Simulation summary

When substitutional sulfur on the nitrogen site (S$_{\mathrm{N}}$) (site 1 of 4) in Hf$_{4}$ZrCN$_{4}$ [I4mm] (substituted fraction x = 1/20) is calculated with r2SCAN (remark: doubtful), the substitution energy is 2.58 eV.

We ran PBEsol on MoAl [P4/nmm] and found that its volume is 15.1 A^3/atom.

When the (010) surface of HgGa2Se2 [C2/m] (5.6 Å film) is calculated with LDA, the conduction band minimum below the vacuum level is 4.66 eV.

When substitutional tantalum on the vanadium site (Ta$_{\mathrm{V}}$) (site 2 of 2) in NbV$_{4}$B$_{6}$ [Cmmm] (substituted fraction x = 1/16) is calculated with r2SCAN (remark: doubtful: it includes the strain energy of another functional's geometry), the substitution energy is 0.28 eV.

We ran WC on N substituting for O (next to 4 Ba and 2 La) in Ba3LaO4 [P-1] (1 in 16) and found that its mean density of states in a window of roughly ±0.4 eV centred on E$_{F}$ is 0.190 states/eV per atom.

In the lab, Fe3Pt (Pm-3m) shows an ordered moment of 2.7 μB (ordered fcc, for Fe). When L12-ordered Fe$_{3}$Pt is calculated with BEEF-vdW, the mean density of states in a window of roughly ±0.4 eV centred on E$_{F}$ is 1.091 states/eV per atom, the spin polarisation of the electronic states near the Fermi level is -60.98 % and the maximum site-projected spin moment is 2.763 μ_B.

When Ni substituting for Fe in FeRh4 [I4/mmm] (1 in 5) is calculated with r2SCAN (remark: not the ground state), the unit cell dimension a is 2.701 Å, the cell parameter along the c axis is 18.46 Å, the ⟨d$_{NN}$⟩ (dopant site, 12-fold coordination) is 2.609 Å and the volume change per atom is -0.423 %.

We ran EAM (force field) on CoAu8 [I4/mmm] (remark: not the ground state) and found that its lowest zone-center optical phonon frequency (negative if imaginary) is 60.57 cm⁻¹.

When the (1 0 0) surface of InAl$_{2}$P$_{2}$Sb [Imm2] (12.3 Å thick) is calculated with PBEsol+D3(BJ), the IP is 4.83 eV.

We ran MACE-MPA-0 (machine-learned potential) on Mg2Pd2Ga3 [C2/m] and found that its compression modulus is 76 GPa.

We ran HSE12s on ErPtSb [F-43m] and found that its mean density of states in a window of roughly ±0.4 eV centred on E$_{F}$ is 0.019 states/eV per atom and its maximum site-projected spin moment is 3.029 μ_B.

We ran PBEsol+DMFT on Bi substituting for Mo (site 2 of 2) in VMo2TaS8 [Pmm2] (1 in 4) and found that its largest persistent d-electron local moment in the paramagnet is 0.301 μ_B and its largest unscreened (instantaneous) d-shell local moment is 1.804 μ_B.